Simulation summary

compound, space group, theory, result
2H-LiTaSe2, P63/mmc, r2SCAN shifted to the HSE06 gap, "refractive index in the long-wavelength limit 3.39; high-frequency relative permittivity 11.5; refractive index at a wavelength of 589 nm 4.39; Δn(λ → ∞) 0.684; Δn at 589 nm 1.520; E_onset (direct absorption, α = 1/μm) 1.81 eV"
C20H14Br2, P21/c, r2SCAN+rVV10 shifted to the HSE06 gap, refractive index in the long-wavelength limit 2.01; high-frequency relative permittivity 4.05; refractive index at a wavelength of 589 nm 2.15; Δn(λ → ∞) 0.240; Δn at 589 nm 0.296; νd 8.0
CsCuPo, C2/m, r2SCAN+rVV10 shifted to the HSE06 gap, "refractive index in the long-wavelength limit 2.57; high-frequency relative permittivity 6.60; refractive index at a wavelength of 589 nm 2.84; Δn(λ → ∞) 0.615; Δn at 589 nm 0.747; E_onset (direct absorption, α = 1/μm) 0.97 eV"
WO(AsO4), C2/c, r2SCAN+U shifted to the HSE06 gap, "refractive index in the long-wavelength limit 2.17; high-frequency relative permittivity 4.70; refractive index at a wavelength of 589 nm 2.21; Δn(λ → ∞) 0.258; Δn at 589 nm 0.333; E_onset (direct absorption, α = 1/μm) 1.42 eV"
Ge(SO4)2, C2/c, r2SCAN+rVV10 shifted to the HSE06 gap, refractive index in the long-wavelength limit 1.63; high-frequency relative permittivity 2.66; refractive index at a wavelength of 589 nm 1.64; Δn(λ → ∞) 0.067; Δn at 589 nm 0.071; νd 69
BaAu2GeSeS3, P1, r2SCAN+rVV10 shifted to the HSE06 gap, "refractive index in the long-wavelength limit 2.59; high-frequency relative permittivity 6.69; refractive index at a wavelength of 589 nm 2.81; Δn(λ → ∞) 0.167; Δn at 589 nm 0.199; E_onset (direct absorption, α = 1/μm) 2.61 eV"
C4H10Bi, P21/c, r2SCAN shifted to the HSE06 gap + SOC, refractive index in the long-wavelength limit 1.98; high-frequency relative permittivity 3.92; refractive index at a wavelength of 589 nm 2.12; Δn(λ → ∞) 0.151; Δn at 589 nm 0.268; νd 7.5
ilmenite-type CuVO3, R-3, r2SCAN shifted to the HSE06 gap, "refractive index in the long-wavelength limit 3.74; high-frequency relative permittivity 14.0; refractive index at a wavelength of 589 nm 3.98; Δn(λ → ∞) 0.290; Δn at 589 nm 0.325; E_onset (direct absorption, α = 1/μm) 1.49 eV"
CeSeCl, P21/c, r2SCAN+rVV10 shifted to the HSE06 gap, refractive index in the long-wavelength limit 2.09; high-frequency relative permittivity 4.35; refractive index at a wavelength of 589 nm 2.15; Δn(λ → ∞) 0.123; Δn at 589 nm 0.146; νd 21
Sr2MoO5, P1, r2SCAN shifted to the HSE06 gap, refractive index in the long-wavelength limit 1.92; high-frequency relative permittivity 3.69; refractive index at a wavelength of 589 nm 1.97; Δn(λ → ∞) 0.042; Δn at 589 nm 0.049; νd 24
IrSbBr6, C2, r2SCAN+rVV10 shifted to the HSE06 gap, "refractive index in the long-wavelength limit 2.34; high-frequency relative permittivity 5.50; refractive index at a wavelength of 589 nm 2.52; Δn(λ → ∞) 0.104; Δn at 589 nm 0.125; E_onset (direct absorption, α = 1/μm) 2.50 eV"
MnPd2O6, Pnnm, r2SCAN shifted to the HSE06 gap, "refractive index in the long-wavelength limit 3.46; high-frequency relative permittivity 12.0; refractive index at a wavelength of 589 nm 3.96; Δn(λ → ∞) 0.122; Δn at 589 nm 0.334; E_onset (direct absorption, α = 1/μm) 1.61 eV"